DFT results

compound & method & remark & low-frequency dielectric constant \\
\hline
amorphous Ge47Sb9Se29Te15 & r²SCAN & a learned potential made the glass & 25.427 \\
glassy (In2O3)0.434(WO3)0.264(Al2O3)0.116(SiO2)0.186 & r²SCAN & a learned potential made the glass & 11.940 \\
amorphous Ge48Si12Se40 & r²SCAN & a learned potential made the glass & 18.359 \\
glassy (Al2O3)0.829(Y2O3)0.076(HfO2)0.095 & r²SCAN & a learned potential made the glass & 9.638 \\